Calculated properties

* Zn diffusion along the Σ11 (113)[1-10] symmetric tilt grain boundary in fcc Ir: RPBE (remark: the same calculation in r2SCAN missed its lab check) relative energy of substitutional Zn, referenced to the most stable Zn state there 0.00 eV, energy of the Zn–vacancy complex on Ir sites above the most stable Zn configuration there 1.12 eV
* Zn diffusion along the Σ17 (410)[001] symmetric tilt grain boundary in fcc Cu: r2SCAN (remark: this method missed its lab check) relative energy of substitutional Zn, referenced to the most stable Zn state there 0.00 eV, energy of the Zn–vacancy complex on Cu sites above the most stable Zn configuration there 0.42 eV, ΔE of the Zn interstitial or interstitialcy vs. the most stable Zn configuration there 0.35 eV
* Zn diffusion along the (11-24)[1-100] symmetric tilt grain boundary in hcp Ru: RPBE (remark: the same calculation in r2SCAN missed its lab check) relative energy of substitutional Zn, referenced to the most stable Zn state there 0.00 eV, energy of the Zn–vacancy complex on Ru sites above the most stable Zn configuration there 1.30 eV, ΔE of the Zn interstitial or interstitialcy vs. the most stable Zn configuration there 0.85 eV
* Zn diffusion within the Σ5 symmetric tilt grain boundary with (310) boundary plane and [001] tilt axis in fcc Rh: r2SCAN (remark: this method missed its lab check) relative energy of substitutional Zn, referenced to the most stable Zn state there 0.00 eV, energy of the Zn–vacancy complex on Rh sites above the most stable Zn configuration there 1.27 eV, ΔE of the Zn interstitial or interstitialcy vs. the most stable Zn configuration there 0.59 eV